Computed values

| formula | space group | system | theory | result |
|---|---|---|---|---|
| orthorhombic strontium zirconium selenide SrZrSe3 | Pnma, orthorhombic | at T = 600 K | r²SCAN+rVV10 | median group velocity v_g of the heat carriers in the most thermally resistive direction 1.5 km/s; κ-weighted median phonon lifetime for transport along the least conductive direction 3.3 ps |
| orthorhombic F1 Mn1 O1 | Imma, orthorhombic | at T = 300 K | r²SCAN+U | median group velocity v_g of the heat carriers in the most thermally resistive direction 2.0 km/s; κ-weighted median phonon lifetime for transport along the least conductive direction 7.4 ps |
| PdAuTeO6 | C2/c | at 600 K | DFT-r2SCAN | median v_g of heat-carrying phonons along the κ_max direction 1.9 km/s; median lifetime of heat-carrying phonons along the direction of highest thermal conductivity 10 ps |
| monoclinic strontium nickel zirconium sulfide Sr2Ni2ZrS5 | C2/m, monoclinic | at T = 300 K | DFT-r2SCAN | median group velocity v_g of the heat carriers in the most thermally resistive direction 1.6 km/s; κ-weighted median phonon lifetime for transport along the least conductive direction 7.0 ps |
| orthorhombic Cu1 F1 S2 | C2221, orthorhombic | at T = 300 K | r²SCAN+rVV10 | median group velocity v_g of the heat carriers in the most thermally resistive direction 1.6 km/s; κ-weighted median phonon lifetime for transport along the least conductive direction 4.5 ps |
| orthorhombic Cl1 Dy1 O3 Se1 | Pnma, orthorhombic | at T = 300 K | DFT-r2SCAN | median group velocity v_g of the heat carriers in the most thermally resistive direction 1.5 km/s; κ-weighted median phonon lifetime for transport along the least conductive direction 9.6 ps |
| trigonal iron iridium bromide FeIrBr6 | P-31c, trigonal | at T = 300 K | r²SCAN+U+rVV10 | median group velocity v_g of the heat carriers in the most thermally resistive direction 1.0 km/s; κ-weighted median phonon lifetime for transport along the least conductive direction 27 ps |
| triclinic strontium tungsten nitride SrWN3 | P1, triclinic | at T = 600 K | DFT-r2SCAN | median group velocity v_g of the heat carriers in the most thermally resistive direction 1.9 km/s; κ-weighted median phonon lifetime for transport along the least conductive direction 6.2 ps |
| orthorhombic strontium dysprosium sulfide SrDy2S4 | Pnma, orthorhombic | at T = 600 K | DFT-r2SCAN | median group velocity v_g of the heat carriers in the most thermally resistive direction 1.6 km/s; κ-weighted median phonon lifetime for transport along the least conductive direction 6.9 ps |
| monoclinic lanthanum phosphide LaP5 | P21/m, monoclinic | at T = 300 K | DFT-r2SCAN | median group velocity v_g of the heat carriers in the most thermally resistive direction 1.2 km/s; κ-weighted median phonon lifetime for transport along the least conductive direction 9.0 ps |
| KV(SO4)2 | R-3 | at 600 K | r²SCAN+U | median group velocity v_g of the heat carriers in the most thermally resistive direction 1.5 km/s; κ-weighted median phonon lifetime for transport along the least conductive direction 1.2 ps |
| trigonal silver magnesium chromium fluoride AgMgCrF6 | P-31c, trigonal | at T = 300 K | r²SCAN+U | median group velocity v_g of the heat carriers in the most thermally resistive direction 1.4 km/s; κ-weighted median phonon lifetime for transport along the least conductive direction 4.7 ps |
| rhombohedral Ge1 Se1 | R-3m, rhombohedral | at T = 600 K | r²SCAN+rVV10 | median group velocity v_g of the heat carriers in the most thermally resistive direction 1.3 km/s; κ-weighted median phonon lifetime for transport along the least conductive direction 31 ps |
| CaNb2O6 | C2/m | at 600 K | DFT-r2SCAN | median v_g of heat-carrying phonons along the κ_max direction 2.7 km/s; median lifetime of heat-carrying phonons along the direction of highest thermal conductivity 2.0 ps |
| orthorhombic Ba1 Mn1 O2 Se1 | Cmcm, orthorhombic | at T = 600 K | DFT-r2SCAN | median group velocity v_g of the heat carriers in the most thermally resistive direction 1.5 km/s; κ-weighted median phonon lifetime for transport along the least conductive direction 5.2 ps |
| monoclinic Al1 Cs3 Ge2 O7 | C2/c, monoclinic | at T = 300 K | DFT-r2SCAN | median group velocity v_g of the heat carriers in the most thermally resistive direction 1.1 km/s; κ-weighted median phonon lifetime for transport along the least conductive direction 14 ps |
| KAs4O6I | P6/mmm | at 300 K | r²SCAN+rVV10 | median v_g of heat-carrying phonons along the κ_max direction 2.5 km/s; median lifetime of heat-carrying phonons along the direction of highest thermal conductivity 1.9 ps |
| monoclinic Mn2 S1 Se3 | Pm, monoclinic | at T = 300 K | r²SCAN+rVV10 | median v_g of heat-carrying phonons along the κ_max direction 2.1 km/s; median lifetime of heat-carrying phonons along the direction of highest thermal conductivity 18 ps |
| orthorhombic barium strontium tantalum oxide BaSrTa2O7 | Immm, orthorhombic | at T = 600 K | DFT-r2SCAN | median v_g of heat-carrying phonons along the κ_max direction 2.1 km/s; median lifetime of heat-carrying phonons along the direction of highest thermal conductivity 1.5 ps |
| GeO | Pmn21 | at 600 K | r²SCAN+rVV10 | median group velocity v_g of the heat carriers in the most thermally resistive direction 1.3 km/s; κ-weighted median phonon lifetime for transport along the least conductive direction 14 ps |
| trigonal As1 Ba1 Cr1 O6 | P312, trigonal | at T = 600 K | r²SCAN+U | median group velocity v_g of the heat carriers in the most thermally resistive direction 2.3 km/s; κ-weighted median phonon lifetime for transport along the least conductive direction 5.9 ps |
| orthorhombic As3 Ba3 Nb1 O1 | Pnma, orthorhombic | at T = 300 K | r²SCAN+rVV10 | median v_g of heat-carrying phonons along the κ_max direction 1.4 km/s; median lifetime of heat-carrying phonons along the direction of highest thermal conductivity 11 ps |
| rhombohedral Bi1 Se3 Si1 | R-3, rhombohedral | at T = 300 K | r²SCAN+rVV10 | median v_g of heat-carrying phonons along the κ_max direction 1.5 km/s; median lifetime of heat-carrying phonons along the direction of highest thermal conductivity 27 ps |
| triclinic Cu1 O7 S2 | P-1, triclinic | at T = 300 K | DFT-r2SCAN | median v_g of heat-carrying phonons along the κ_max direction 2.2 km/s; median lifetime of heat-carrying phonons along the direction of highest thermal conductivity 4.5 ps |
| tetragonal Cl2 Co1 O2 Sr2 | I4/mmm, tetragonal | at T = 300 K | r²SCAN+U | median group velocity v_g of the heat carriers in the most thermally resistive direction 1.6 km/s; κ-weighted median phonon lifetime for transport along the least conductive direction 8.7 ps |
| rhombohedral B1 Te1 | R-3m, rhombohedral | at T = 600 K | r²SCAN+rVV10 | median v_g of heat-carrying phonons along the κ_max direction 2.1 km/s; median lifetime of heat-carrying phonons along the direction of highest thermal conductivity 24 ps |
| monoclinic Ge1 Pd1 S2 Se1 | C2/m, monoclinic | at T = 600 K | r²SCAN+rVV10 | median group velocity v_g of the heat carriers in the most thermally resistive direction 1.0 km/s; κ-weighted median phonon lifetime for transport along the least conductive direction 18 ps |
| orthorhombic barium cerium oxide BaCe2O4 | Pnma, orthorhombic | at T = 300 K | r²SCAN+U | median group velocity v_g of the heat carriers in the most thermally resistive direction 1.9 km/s; κ-weighted median phonon lifetime for transport along the least conductive direction 15 ps |
| hexagonal Ba1 Ge1 O6 Te1 | P-6c2, hexagonal | at T = 300 K | DFT-r2SCAN | median v_g of heat-carrying phonons along the κ_max direction 2.2 km/s; median lifetime of heat-carrying phonons along the direction of highest thermal conductivity 14 ps |
| AgSeO4 | C2/c | at 300 K | DFT-r2SCAN | median group velocity v_g of the heat carriers in the most thermally resistive direction 0.98 km/s; κ-weighted median phonon lifetime for transport along the least conductive direction 9.7 ps |
| monoclinic bismuth selenide Bi2Se3 | P21/m, monoclinic | at T = 300 K | r²SCAN+rVV10 | median v_g of heat-carrying phonons along the κ_max direction 1.0 km/s; median lifetime of heat-carrying phonons along the direction of highest thermal conductivity 10 ps |
| AuGaS2 | R-3m | at 600 K | DFT-r2SCAN | median v_g of heat-carrying phonons along the κ_max direction 3.3 km/s; median lifetime of heat-carrying phonons along the direction of highest thermal conductivity 9.4 ps |